DFT results

| crystal | space group | functional | bulk elastic modulus [GPa] |
|---|---|---|---|
| Ba2MoTcO6 | Fm-3m | DFT-r2SCAN | 184 |